First-principles data

Ti substituting for Al at the Σ5 (310)[001] symmetric tilt grain boundary in θ-CuAl2, 1.1 solute atoms per nm²
functional: DFT-r2SCAN
remark: may include another fault beside the boundary
shortest titanium-aluminum distance: 2.71 Å
shortest titanium-copper distance: 2.93 Å
Bader charge of the Ti solute: 1.09 e
normal expansion relative to the clean grain boundary: -0.02 Å